Calculated properties

formula; symmetry; method; remark; result
GeNi4P3Y2; No. 99; DFT (r2SCAN); -; N(E_F) 0.35 per eV per atom
Cl8Cu2RuTl; No. 2; r2SCAN+U+rVV10; -; magnetization M 0.0 μB/atom
Tl2AgMnBr6; C2/m; r2SCAN+U+rVV10; -; N(E_F) 0.13 per eV per atom
Cl8Fe3Li; No. 12; r2SCAN+U+rVV10; -; ΔH_f -1.3 eV/atom
NiSn3Y; No. 57; DFT (r2SCAN); -; "NN Ni–Sn separation 2.60 Å; d_NN(Sn–Sn) 2.98 Å; NN Y–Sn separation 3.16 Å"
LiPuSe3Sr; No. 11; r2SCAN+rVV10; -; "NN Li–Se separation 2.50 Å; NN Pu–Se separation 2.89 Å; NN Sr–Se separation 3.17 Å"
palladium; No. 139; DFT (r2SCAN); -; mean atoms-in-molecules (AIM) charge on Pd 0.00 e
cubic zinc hexafluorozirconate; -; r2SCAN shifted to the HSE06 gap; -; "RI (long-wavelength limit) 1.43; electronic dielectric constant 2.03; RI at 589 nm 1.43; Abbe value 81; direct-transition absorption onset at α = 1 × 10⁴ cm⁻¹ 8.71 eV; calculated onset energy in excess of the band gap E_g 0.02 eV"
Ba2Cu2S5Th; No. 12; DFT (r2SCAN); -; "barycentre of the filled part of the Th 5f band referenced to the valence band edge E_v -2.04 eV; 3p orbital population per S atom (occupied states) 5.0; barycentre of the filled part of the S 3p band referenced to the valence band edge E_v -2.97 eV"
lead zirconate; No. 14; DFT (r2SCAN); -; VB1–VB2 splitting 0.00 eV
Ca2Mn2N3; No. 12; DFT (r2SCAN); -; "average volume of calcium atoms by Bader partitioning 12.6 Å³; average volume of manganese atoms by Bader partitioning 12.2 Å³; average volume of nitrogen atoms by Bader partitioning 14.5 Å³"
AuMn4S8; No. 216; hybrid DFT (HSE06); -; calculated E_gap 0.0 eV
CaGa2Ni4Y2; No. 12; DFT (r2SCAN); -; "Ca 3d projected DOS at the Fermi level (states/eV per Ca atom) 0.24; Y 4d projected DOS at the Fermi level (states/eV per Y atom) 0.71; Ni 3d projected DOS at the Fermi level (states/eV per Ni atom) 0.54; Ga 4s projected DOS at the Fermi level (states/eV per Ga atom) 0.035; Ga 4p projected DOS at the Fermi level (states/eV per Ga atom) 0.49"
CoNi6W2; No. 12; DFT (r2SCAN); -; calculated E_gap 0.0 eV
calcium pyrotantalate; No. 36; DFT (r2SCAN); -; "5d orbital population per Ta atom (occupied states) 2.4; barycentre of the filled part of the Ta 5d band referenced to the valence band edge E_v -3.61 eV; 2p orbital population per O atom (occupied states) 5.0; barycentre of the filled part of the O 2p band referenced to the valence band edge E_v -2.13 eV"
B3GaNi10; No. 225; DFT (r2SCAN); -; volume 10 Å³ per atom
Ca4MgPd3; I4/mcm; DFT (r2SCAN); -; "electric field gradient V_zz at Ca -1.19 ×10²¹ V/m²; EFG asymmetry parameter η at the Ca site 0.29; size of the Ca NMR quadrupolar coupling C_Q 1.17 MHz; highest NQR transition frequency for Ca 0.248 MHz; electric field gradient V_zz at Mg 0.34 ×10²¹ V/m²; EFG asymmetry parameter η at the Mg site 0.00"
Sn2SrZn2; No. 129; DFT (r2SCAN); -; "3d orbital population per Zn atom (occupied states) 10; centre of gravity of the occupied Zn 3d states with respect to the Fermi energy -7.87 eV; 5s orbital population per Sn atom (occupied states) 1.7; centre of gravity of the occupied Sn 5s states with respect to the Fermi energy -7.64 eV; 5p orbital population per Sn atom (occupied states) 3.7; centre of gravity of the occupied Sn 5p states with respect to the Fermi energy -2.86 eV"
Ta2CoAl3; P63/mmc; DFT (r2SCAN); -; magnetization M 0.0 μB/atom
Sb3Tb5; No. 193; r2SCAN+rVV10; 4f levels left out; calculated E_gap 0.0 eV
Sr2AgGe; P21/m; DFT (r2SCAN); -; volume 30 Å³ per atom
ScY3Zn4; No. 166; DFT (r2SCAN); -; "elastic constant C11 129 GPa; elastic constant C12 42.2 GPa; elastic constant C13 34.5 GPa; elastic constant C33 134 GPa; elastic constant C44 35.4 GPa; elastic constant C14 -11.9 GPa"
Cl5K2OTc; No. 62; r2SCAN+rVV10; -; "size of the Tc NMR quadrupolar coupling C_Q 71.9 MHz; highest NQR transition frequency for Tc 12.0 MHz; electric field gradient V_zz at O -6.26 ×10²¹ V/m²; EFG asymmetry parameter η at the O site 0.01; size of the O NMR quadrupolar coupling C_Q 3.88 MHz; highest NQR transition frequency for O 1.16 MHz"
MnPd6Sb2; No. 12; DFT (r2SCAN); -; "elastic constant C11 182 GPa; elastic constant C12 120 GPa; elastic constant C13 117 GPa; elastic constant C22 164 GPa; elastic constant C23 114 GPa; elastic constant C33 211 GPa"
AlInMg5; No. 123; DFT (r2SCAN); -; "5s orbital population per In atom (occupied states) 1.7; centre of gravity of the occupied In 5s states with respect to the Fermi energy -5.43 eV; 5p orbital population per In atom (occupied states) 3.3; centre of gravity of the occupied In 5p states with respect to the Fermi energy -2.66 eV; 3p orbital population per Al atom (occupied states) 3.6; centre of gravity of the occupied Al 3p states with respect to the Fermi energy -2.19 eV"
C16H32N8O4PtS4; No. 2; r2SCAN+rVV10; -; "2p orbital population per N atom (occupied states) 3.5; barycentre of the filled part of the N 2p band referenced to the valence band edge E_v -6.24 eV; 1s orbital population per H atom (occupied states) 0.6; barycentre of the filled part of the H 1s band referenced to the valence band edge E_v -6.59 eV; 5d orbital population per Pt atom (occupied states) 8.8; barycentre of the filled part of the Pt 5d band referenced to the valence band edge E_v -2.73 eV"
B2CPu; No. 166; DFT (r2SCAN); -; mean imaginary part of the interband dielectric function from 800 to 2500 nm 26
Pd2Au7; P-31m; DFT (r2SCAN); -; "perceptual lightness L* 81; CIELAB red-green coordinate a* 2; CIE b* 7; C* (CIELAB color) 7"
B2LuOs; No. 62; DFT (r2SCAN); -; "real relative permittivity (n² − k²) at 633 nm 12; ε″(633 nm) 21"
Ge2KZn2; No. 139; DFT (r2SCAN); -; "real relative permittivity (n² − k²) at 633 nm 20; ε″(633 nm) 7.9"
Co6F11O; No. 38; r2SCAN+U; -; local magnetic moment on O 0.34 Bohr magnetons
MoRh5; Cmmm; DFT (r2SCAN); -; "σ_abs/V for a small spherical nanoparticle in water at λ = 400–700 nm 6.2 μm²/μm³; σ_abs/V for a small spherical nanoparticle in water at λ = 700–1350 nm 1.8 μm²/μm³"